{"formula": "CsSrCl3", "sg": "P4/mbm", "case": "(100) face, thickness t = 15.5 Å", "xc": "r²SCAN+D3(BJ)", "electron affinity [eV]": 1.71}